When As2EuPdPt (P4/nmm) (+3% biaxial strain in the (001) plane) is calculated with GGA-PBE, the (001) out-of-plane strain is -3.516 %.